Computed values

RuCoAg2 in P-3m1, Mg substituting for Ag (next to 9 Ag and 3 Ru), 25% Mg; PBEsol+DMFT; largest persistent d-electron local moment in the paramagnet: 1.249 μB; maximum short-time (τ = 0) d-shell moment: 1.796 μB
rhombohedral Zn2Cr3AlSe8 in R-3m, #166, neutral point defect V_Zn, 28-atom cell; PBEsol+DMFT; largest persistent d-electron local moment in the paramagnet: 3.226 μB; maximum short-time (τ = 0) d-shell moment: 3.436 μB
Co3Ni in P63/mmc; PBEsol+DMFT; largest persistent d-electron local moment in the paramagnet: 0.859 μB; maximum short-time (τ = 0) d-shell moment: 1.627 μB; ratio of the quasiparticle effective mass to the band mass: 2.365
Mn2FeSn in F-43m; PBEsol+DMFT; largest persistent d-electron local moment in the paramagnet: 3.466 μB; maximum short-time (τ = 0) d-shell moment: 3.638 μB
Pd2NiTe4 in C2/m, (110) surface, 7.6 Å film; PBEsol+DMFT; largest persistent d-electron local moment in the paramagnet: 0.060 μB; maximum short-time (τ = 0) d-shell moment: 0.987 μB; ratio of the quasiparticle effective mass to the band mass: 1.101
tetragonal Ag9Al2Sn in P4/mmm, #123, point defect Ni_Al, 1 in 4; PBEsol+DMFT; largest persistent d-electron local moment in the paramagnet: 0.587 μB; maximum short-time (τ = 0) d-shell moment: 1.016 μB
monoclinic TaWMo2S8 in Pm, #6, neutral point defect Mo_S (site 5 of 8), 24-atom cell; PBEsol+DMFT; largest persistent d-electron local moment in the paramagnet: 0.923 μB; maximum short-time (τ = 0) d-shell moment: 1.868 μB
tetragonal PdNi2S4 in I41/amd, #141; PBEsol+DMFT; largest persistent d-electron local moment in the paramagnet: 0.113 μB; maximum short-time (τ = 0) d-shell moment: 1.121 μB
15R-silicon carbide, point defect Ru_Si (site 2 of 5), 1 in 20; PBEsol+DMFT; largest persistent d-electron local moment in the paramagnet: 0.000 μB; maximum short-time (τ = 0) d-shell moment: 1.396 μB
tetragonal Sc2TiZn3 (110) in P4/mmm, #123, 4.6 Å film; PBEsol+DMFT; largest persistent d-electron local moment in the paramagnet: 0.955 μB; maximum short-time (τ = 0) d-shell moment: 1.943 μB; ratio of the quasiparticle effective mass to the band mass: 1.452
MnPd2Ga in P4/mmm; PBEsol+DMFT; largest persistent d-electron local moment in the paramagnet: 3.867 μB; maximum short-time (τ = 0) d-shell moment: 3.958 μB
monoclinic La2Ni4Sb2CN in C2/m, #12; PBEsol+DMFT; largest persistent d-electron local moment in the paramagnet: 0.106 μB; maximum short-time (τ = 0) d-shell moment: 1.038 μB; ratio of the quasiparticle effective mass to the band mass: 1.294